Calculated properties

According to TASK, N on O's site near the interface of amorphous Al2O3 on β-Ga2O3(-201) (3.3 Å into the β-Ga2O3 from interface 1) (remark: one site in one model; includes a wider rearrangement of the stack; an unsure charge correction; the same calculation in HSE06 missed its lab check) has a (+5/+2) charge-state transition level above the valence-band edge of β-Ga2O3 of 0.03 eV. At the PBEsol on r2SCAN geometries level, Y_i in a-Si:H ([H] = 10 at.%) (mean over cells' lowest sites) (remark: not checked against measurements; a learned potential made the glass; charge or spin leaves the guest in some cells; this method may prefer other sites) shows a (2+/+) double donor level above the valence band of 0.17 eV. According to LAK on r2SCAN geometries, an In atom (bonded to 6 O; 2.49 Å from the defect) at interstitial H (charge +1; as a hydroxyl; nearest metals Ga at 2.3 Å, In at 2.5 Å, Zn at 2.5 Å, In at 2.8 Å and In at 3.4 Å) in amorphous InGaZnO4 (remark: such values missed their lab check, which had only other elements; a learned potential made the glass; includes a lasting rearrangement of the glass; the sign means little, as η is near 1) has a quadrupole coupling constant C_Q of ¹¹⁵In of 236 MHz. At the r2SCAN on HSE06 geometries level, a Pt dopant on a Ti site in rutile titanium(IV) oxide in P42/mnm, no. 136 (charge +2, spin 1, about C1 symmetry, nucleus: O with 3 Ti at 1.91 to 2.00 Å, 2.77 Å from the atom with the most spin, mean of 2 alike) (remark: the sign means little, as η is near 1) shows a nuclear quadrupole coupling constant of ¹⁷O of 1.10 MHz. According to rev-vdW-DF2, an ordered monolayer of the carboxylic acid C13H26O2 (R-COOH → RCOO* + H*, R = dodecyl, H* on a surface anion) on unfunctionalized MgO(100) (3.79 molecules per nm², 1 per cell) has a number of gauche defects in the chains of 0 per cell, an average number of bonds formed with the substrate of 2 per molecule and a mean molecule–substrate oxygen–magnesium bond distance of 2.06 Å. According to binary-encounter-Bethe (BEB) theory on Hartree-Fock orbitals with an ωB97M-V threshold, gaseous Si(SiH3)F (name: fluoro(silyl)silicon) (remark: this method missed its lab check) has a maximum total electron ionization cross section σ_max of 8.61 Å². According to rev-vdW-DF2, Ni(Me-amd) adsorbed on Si-terminated NiSi2(111) precovered with 15.6 Si per nm² (1.15 nm² cell, Me-amd: N,N'-dimethylacetamidinate) (remark: the surface itself rearranges; the layer rearranges into a lower form than its reference) has a total net Bader charge summed over the adsorbate atoms of -0.71 e, a work function shift upon adsorption of -1.46 eV and a highest adsorbate normal-mode frequency (harmonic approximation) of 3066 cm-1. At the PBEsol level, the band of the bend of OH bonded to Al and Hf (the lower in wavenumber of 2 such; one mode per cell) at the reacting site after the step O-H* + Hf(NMe2)4 → O-Hf(NMe2)3* + HNMe2 on AlN(10-10), with one OH on each top Al and one H on each top N (0.9 nm² cell) (remark: not checked against measurements; the product may have lower forms; less sure, as it couples to atoms that were held; rough, from few k-points) shows an IR intensity per cell summed over both in-plane directions of 160 km/mol. According to ωB97M-V//ωB97X-D3(BJ), the ligand redistribution SiH2F2(g) + AlH3(g) → SiH3F(g) + AlH2F(g) (remark: not checked against measurements) has a heat of reaction ΔH at 298 K of -36.6 kJ mol⁻¹, a ΔGr at 1 bar and 100 °C of -40.1 kJ mol⁻¹, a ΔGr at 1 bar and 200 °C of -41.0 kJ mol⁻¹, a ΔGr at 1 bar and 300 °C of -41.9 kJ mol⁻¹ and a ΔGr at 1 bar and 400 °C of -42.8 kJ mol⁻¹. At the transition-state theory with Eckart tunneling on PW6B95-D3(BJ)//ωB97X-D3(BJ) level, the gas-phase abstraction Sc(Me-amd)Cp2 + H → Sc(CH3NC(CH3)NCH2)Cp2 + H2 (Me-amd: N,N'-dimethylacetamidinate) (remark: not checked against measurements) shows a log10 of the high-pressure-limit rate constant (cm³ molecule⁻¹ s⁻¹) at 100 °C of -11.5, a log10 of the high-pressure-limit rate constant (cm³ molecule⁻¹ s⁻¹) at 200 °C of -11.4, a log10 of the high-pressure-limit rate constant (cm³ molecule⁻¹ s⁻¹) at 300 °C of -11.4 and a log10 of the high-pressure-limit rate constant (cm³ molecule⁻¹ s⁻¹) at 400 °C of -11.3. At the ωB97M-V/C-PCM//B3LYP-D4 level, the aqueous oxidation of the Si-Si bond of SiH(OH)-SiH2 in the ring SiH(OH)(SiH2)5 (a cluster model of amorphous silicon) by HO2⁻ (3 further explicit waters, etchant at 1 mol/L, multistep oxidation) (remark: this method missed its lab check) shows a ΔG‡(25 °C, largest rise from reactants or any earlier minimum) of 32.7 kJ mol⁻¹ and a decadic logarithm of the Eyring–Polanyi rate per bond in s⁻¹ at 25 °C with etchant at 1 mol dm⁻³ of 7.1. According to r2SCAN, the La-Al pair (La_Zr–Al_Zr) in monoclinic zirconium(IV) oxide (charge -2, atom: O with 1 Al at 1.84 Å, 1 Zr at 2.07 Å and 1 La at 2.32 Å, 1.8 Å from the defect) has an O Bader charge q (ground state) of -1.43 e and a change in O Bader charge relative to the perfect crystal of -0.13 e. At the LAK on r2SCAN geometries level, a Zn atom (bonded to 4 O; 3.39 Å from the defect) at interstitial H (charge -1; as a hydroxyl; nearest metals Zn at 2.5 Å, Zn at 2.5 Å, Zn at 2.6 Å, Zn at 2.6 Å and Zn at 2.9 Å) in a-GaZnO (Ga:Zn = 1:5) (remark: such values missed their lab check; a learned potential made the glass; it may ionize in a larger cell; metals trap two of the electrons, and in HSE06 such forms are almost never as stable as charge +1; includes a lasting rearrangement of the glass) shows a ⁶⁷Zn quadrupolar coupling constant C_Q of 19.0 MHz. According to LAK on r2SCAN geometries, a Ga atom (bonded to 4 O; 3.76 Å from the defect) at interstitial H (charge -1; as H on metal; nearest metals Zn at 1.7 Å, In at 1.8 Å, In at 2.6 Å, In at 3.3 Å and Ga at 3.7 Å) in amorphous In-Ga-Zn oxide (In:Ga:Zn = 3:2:1) (remark: such values missed their lab check; a learned potential made the glass; usually not the lowest form at this charge) has a ⁷¹Ga NMR quadrupolar coupling parameter C_Q of 13.2 MHz. At the r2SCAN level, an O atom (bonded to 4 In; 3.27 Å from the defect) at interstitial H (charge -1; as a hydroxyl; nearest metals In at 2.6 Å, In at 2.7 Å, In at 2.7 Å, In at 2.9 Å and In at 2.9 Å) in amorphous In2O3 (remark: such values missed their lab check; a learned potential made the glass; metals trap two of the electrons, and in HSE06 such forms are almost never as stable as charge +1; includes a lasting rearrangement of the glass) shows a ¹⁷O quadrupole coupling constant (C_Q) of -3.65 MHz and an asymmetry parameter of the nuclear quadrupole interaction of 0.14. According to r2SCAN on PBEsol geometries, random substitution of tantalum by ruthenium in trigonal tantalum heminitride in P-3m1, no. 164 (3.0 per 100 lattice sites, or 5% of the Ta sites) has an approximate percentage of the projected density of states at EF on Ta atoms of 86 %, an approximate percentage of the projected density of states at EF on N atoms of 6 % and an approximate percentage of the projected density of states at EF on Ru atoms of 8 %. According to HSE06-D3(BJ)//r2SCAN+rVV10 with a CCSD(T) cluster correction, the reaction GaCH3(g) + H* → GaH(CH3)* (insertion in a surface bond) at a surface Ge atom on (111) face of germanium capped with hydrogen atoms (1.25 nm² cell) (remark: not checked against measurements) has a surface reaction barrier from the adsorbed reactant, E_act of 0.91 eV, a saddle-point energy relative to the separated reactants of 0.55 eV, a reverse activation energy of 1.95 eV and a maximum uphill energy along the reaction pathway, from any state to any later one of 0.91 eV. According to DD-r2SCAN, the La-C pair (La_Hf–C_O) in m-hafnium(IV) oxide (on the O site with 4 Hf neighbours at a mean 2.20 Å, net spin 0 μB at charge -1 and 1 μB at charge -2, in a metastable form at charge -2) has a (-/2-) double acceptor level above the valence band of 4.25 eV and a (-/2-) double acceptor level below the conduction band of 2.33 eV. At the r2SCAN level, the Si-Mg pair (Si_N–Mg_Si) in β-trisilicon tetranitride in P63/m, no. 176 (on the N site with 3 Si neighbours at a mean 1.74 Å, net spin 0 μB at charge -1 and 1 μB at charge -2, in a metastable form at charge -1) shows a mass-weighted lattice relaxation ΔQ between the -1 and -2 charge states of 3.15 amu^½ Å and a maximum atomic displacement between charge states -1 and -2 of 0.47 Å. At the r2SCAN level, an In atom (with a share of the trapped electrons; neighbours O at 2.13, 2.25, 2.26 and 2.40 Å; nearest metal In at 2.89 Å; 1.94 Å from the defect) at an O vacancy with one H 3.7 Å away (charge -1; as H on metal; the missing O was bonded to 3 In; the metals nearest to the vacant site are In at 1.9 Å, In at 2.0 Å, In at 2.4 Å, In at 2.7 Å and Zn at 4.0 Å) in a-InZnO (In:Zn = 5:1) (remark: a learned potential made the glass; the structure isn't a minimum in HSE06; it may ionize in a larger cell; metals trap two of the electrons, and in HSE06 such forms are almost never as stable as charge +1) shows an excess s-electron population in the atomic sphere over that of the same atom in the absence of the defect of 0.17. According to r2SCAN, interstitial Ar in Aurivillius-phase strontium bismuth tantalum oxide in Cmc21, no. 36 has a Bader charge of the Ar atom in charge state 0 of -0.03 e. According to r2SCAN, an O atom (neighbours Ga at 1.80 Å (which has 4 O), Zn at 1.88 Å (4 O), Zn at 2.03 Å (5 O); 2.35 Å from the defect) at interstitial H (charge -1; as H on metal; nearest metals Ga at 1.6 Å, Zn at 1.7 Å, Zn at 2.8 Å, Ga at 3.1 Å and Zn at 3.4 Å) in amorphous Ga-Zn oxide (Ga:Zn = 1:2) (remark: such values missed their lab check; a learned potential made the glass; usually not the lowest form at this charge; includes a lasting rearrangement of the glass) has a ¹⁷O quadrupole coupling constant (C_Q) of 5.00 MHz and an asymmetry parameter of the nuclear quadrupole interaction of 0.64. At the ωB97M-V with measured sublimation enthalpies and rev-vdW-DF2's formation energy of the solid level, the reaction 1/3 Ru3(CO)12(g) + Al(CH3)3(g) → RuAl(s) + 3/2 C2H6(g) + 4 CO(g) (remark: this method missed its lab check) shows a ΔrH(298 K) of -0.49 eV. At the HSE06-D3(BJ)//r2SCAN+rVV10 level, the reaction Zr(CF3COO)2* + F* + CF3COOH(g) → Zr(CF3COO)3* + HF(g) at the added Zr atom (originally bonded to 6 F) on β-ZrF4(100) carrying one extra ZrF4 formula unit (1.54 nm² cell) (remark: not checked against measurements) shows a reaction energy of ligand uptake of -0.09 eV. According to r2SCAN+rVV10, initially bare 4H-SiC(11-20), after adsorbing 7.5 F per nm² (1.07 nm² cell) has a broken backbonds per supercell of 0. At the binary-encounter-Bethe (BEB) theory on G0W0 levels//ωB97X-D3(BJ) level, gaseous Ni(dmamp)2 (name: bis(1-dimethylamino-2-methyl-2-propoxo)nickel) (remark: not checked against measurements) shows an electron-impact ionisation rate coefficient for Maxwellian electrons at kT = 2 eV of 1.6e-15 m³/s, an electron-impact ionisation rate coefficient for Maxwellian electrons at kT = 3 eV of 1.1e-14 m³/s, an electron-impact ionisation rate coefficient for Maxwellian electrons at kT = 5 eV of 6.4e-14 m³/s and an electron-impact ionisation rate coefficient for Maxwellian electrons at kT = 10 eV of 3.3e-13 m³/s. At the r2SCAN+rVV10 with HSE06 band edges level, interstitial Mn in tellurium-I (with the pure elements as reservoirs) (remark: an unsure finite-size correction; a lower state may be missing; not checked against measurements) shows a defect formation enthalpy with the Fermi energy at midgap of 0.11 eV and an energetically most favorable charge state, Fermi level halfway between VBM and CBM of 2 e. According to HSE06, the In-Au pair (In_Si–Au_Si) in diamond cubic elemental silicon in Fd-3m, no. 227 (charge +1, spin 1/2, about Cs symmetry, nucleus: Si with 3 Si at 2.33 to 2.37 Å and 1 Au at 2.43 Å, 4.15 Å from the atom with the most spin, mean of 2 alike) (remark: rough, as it's sensitive to the k-mesh; the isotropic part lacks core polarization) has a ²⁹Si isotropic hyperfine coupling constant of -13.7 MHz and an anisotropic ²⁹Si hyperfine constant b (A∥ = a + 2b) of -9.06 MHz. According to RPBE//rev-vdW-DF2, the surface reaction SiH2I2(ads) → SiHI2(ads) + H(ads) on Ni/Si-terminated NiSi(111) initially covered with CO at 8.6 per nm² (1.16 nm² cell) (remark: not checked against measurements; the surface itself rearranges; it may split as it lands; the layer rearranges into a higher form than its reference, and a lower one may exist) has a reaction energy relative to isolated adsorbed species, without coadsorbate interactions of 1.03 eV. At the ωB97X-D3(BJ) level, gaseous Pt(CO)3(NMe3)⁺ (doublet, cation of: tricarbonyl(trimethylamine)platinum) shows a θ_max(C–Pt–N) of 155 °. At the r2SCAN+rVV10//rev-vdW-DF2 level, HCOOH* dissociation into HCO* and OH* on O-precovered Mo(110) (6.2 O/nm²) (1.12 nm² cell) (remark: the same calculation in rev-vdW-DF2 missed its lab check on clean surfaces' barriers; the layer rearranges into a higher form than its reference, and a lower one may exist; any barrier to entering the layer is left out) shows an apparent activation energy relative to the gas-phase reactant of -1.16 eV. According to r2SCAN+rVV10 on rescaled r2SCAN geometries, interstitial S (S_i) diffusion in tetragonal dititanium nitride in P42/mnm, no. 136 (at rest S takes a site of N and pushes that atom out) (remark: not checked against measurements; the lowest interstitial has a host atom off its site, which may take a high barrier to reach; in the undisturbed crystal it would dissolve less, bind to vacancies more strongly and perhaps move faster; reaching this path from the most stable site may cost more) has a migration barrier for 3D diffusion without ZPE correction of 2.86 eV and a ZPE-corrected 3D migration barrier (ZPE from r2SCAN) of 2.85 eV.